DFT results

GGA-PBE run on SnO, sheet finished: ionisation energy = 5.06 eV
GGA-PBEsol run on HfZrSe4, atomically thin sheet, biaxial in-plane strain ε = +1% finished: ionisation energy = 5.59 eV
optB88-vdW run on antimony trisulfide, atomically thin sheet, biaxial in-plane strain ε = -0.75% finished: ionisation energy = 5.61 eV
GGA-PBEsol run on Sn3S4Se2, sheet (remark: doubtful) finished: ionisation energy = 6.12 eV